Simulation summary

Formula, Symmetry, Case, Functional, Remark, Result
InZnAuBa, R3m, "(11-20) surface plane, 9.1 Å thick film", PBEsol, -, density of states within about 0.2 eV of the Fermi level 0.566 states/eV per atom
TaFr2Cl6, Fm-3m, "(111) surface plane, 6.0 Å thick film", PBEsol, -, density of states within about 0.2 eV of the Fermi level 1.338 states/eV per atom
LaGa3Al, I4mm, "(100) surface, 11.2 Å film", PBEsol, -, density of states within about 0.2 eV of the Fermi level 0.357 states/eV per atom
In2CaBa2Sb4, C2/m, "(010) surface plane, 10.2 Å thick film", rev-vdW-DF2, doubtful, density of states within about 0.2 eV of the Fermi level 0.380 states/eV per atom
BaCu2Si, Pmmn, -, HSEsol+SOC, -, density of states within about 0.2 eV of the Fermi level 0.271 states/eV per atom
TaS5, P2_1/m, "2D sheet, 1L", rVV10, -, density of states within about 0.2 eV of the Fermi level 0.310 states/eV per atom
Al3RhRu2, P4/mmm, "(110) surface plane, 4.2 Å thick film", PBEsol, -, density of states within about 0.2 eV of the Fermi level 1.213 states/eV per atom
Sc4FeCo3, I4/mmm, "(100) surface, 8.7 Å film", r²SCAN+rVV10, -, density of states within about 0.2 eV of the Fermi level 0.685 states/eV per atom; largest spin moment on one atom 2.622 μB
Rh2Ti2Y, I4/mmm, "(100) surface plane, 8.4 Å thick film", r²SCAN, -, density of states within about 0.2 eV of the Fermi level 1.285 states/eV per atom
Au3SbBi2, -, "(100) film, about 14 Å thick ({11-20} on the underlying hexagonal axes), with Pb for the outermost Bi", r²SCAN, -, density of states within about 0.2 eV of the Fermi level 0.420 states/eV per atom
InTi2N MAX phase, -, "(10-10) surface plane, 10.6 Å thick film", HSE06, -, density of states within about 0.2 eV of the Fermi level 0.580 states/eV per atom
SnSi3CGe3, R3m, "(11-20) surface plane, 9.6 Å thick film", LDA, -, density of states within about 0.2 eV of the Fermi level 0.241 states/eV per atom
Zn2CuY3Mg3, P-62m, -, PBEsol, -, density of states within about 0.2 eV of the Fermi level 0.910 states/eV per atom; shear modulus (Hill average) 29.86 GPa; Young's modulus (Hill average) 77.09 GPa; elastic constant C11 94.83 GPa; elastic constant C12 35.36 GPa; elastic constant C13 53.95 GPa
AlTi4, Imma, "(100) surface plane, 4.4 Å thick film", r²SCAN+D3(BJ), -, density of states within about 0.2 eV of the Fermi level 2.011 states/eV per atom
MgRuIn2, Cmcm, -, HSE06, -, density of states within about 0.2 eV of the Fermi level 0.208 states/eV per atom
NiIrY2, Amm2, "(110) surface plane, 8.4 Å thick film", HSE06, -, density of states within about 0.2 eV of the Fermi level 0.397 states/eV per atom
Al4MgSr, P6/mmm, "(10-10) surface plane, 8.0 Å thick film", HSE06, doubtful, density of states within about 0.2 eV of the Fermi level 0.415 states/eV per atom
PtTeSe4, C2/m, -, LDA, -, density of states within about 0.2 eV of the Fermi level 0.395 states/eV per atom
BaCoNiP2, -, "(100) film, about 8 Å thick, with Sr for the outermost Ba", rev-vdW-DF2, -, density of states within about 0.2 eV of the Fermi level 0.626 states/eV per atom
hexagonal Tb2O3, -, -, TM, -, density of states within about 0.2 eV of the Fermi level 1.984 states/eV per atom; spin polarisation near the Fermi level -100 %; largest spin moment on one atom 5.778 μB
Ir2TiCaGe, I-4m2, "(100) surface plane, 4.0 Å thick film", LDA, -, density of states within about 0.2 eV of the Fermi level 0.941 states/eV per atom
Ga3Co2V, P4/mmm, -, r²SCAN, -, density of states within about 0.2 eV of the Fermi level 0.552 states/eV per atom; shear modulus (Hill average) 87.28 GPa; Young's modulus (Hill average) 226.3 GPa; elastic constant C11 288.0 GPa; elastic constant C12 121.3 GPa; elastic constant C13 155.4 GPa
NiPdFe2, I4/mmm, "(100) surface plane, 5.4 Å thick film", HSEsol, "doubtful: the cells may be in different spin or electronic states, so their differences needn't come from the stated change", density of states within about 0.2 eV of the Fermi level 0.317 states/eV per atom; spin polarisation near the Fermi level -22.80 %
Pt4AuCu, P4/mmm, "(101) surface, 10.7 Å film", LDA, -, density of states within about 0.2 eV of the Fermi level 1.192 states/eV per atom
CuRuNb, I4mm, "(110) surface plane, 9.1 Å thick film", r²SCAN+D3(BJ)-ATM, -, density of states within about 0.2 eV of the Fermi level 0.685 states/eV per atom
PdNb2, Fmmm, "(100) surface plane, 3.6 Å thick film", HISS+SOC, -, density of states within about 0.2 eV of the Fermi level 0.755 states/eV per atom
Pt2CoZr, I4/mmm, "(100) surface plane, 3.9 Å thick film", r²SCAN+rVV10, -, density of states within about 0.2 eV of the Fermi level 0.871 states/eV per atom; largest spin moment on one atom 2.003 μB
NiAuSn2, Pmmn, "(001) surface, 9.0 Å film", r²SCAN+rVV10, -, density of states within about 0.2 eV of the Fermi level 0.569 states/eV per atom
CaSr2Ba3, Cmmm, "(100) surface plane, 13.3 Å thick film", optB88-vdW, doubtful, density of states within about 0.2 eV of the Fermi level 1.338 states/eV per atom
Au2PdHf, Pmmn, "(001) surface plane, 15.0 Å thick film", MS0, -, density of states within about 0.2 eV of the Fermi level 0.511 states/eV per atom
IrTi2Ge2, C2/m, "(100) surface plane, 8.7 Å thick film", PBEsol, -, density of states within about 0.2 eV of the Fermi level 0.812 states/eV per atom
AuIrTi4, P4/mmm, -, vdW-DF-C09, -, density of states within about 0.2 eV of the Fermi level 0.504 states/eV per atom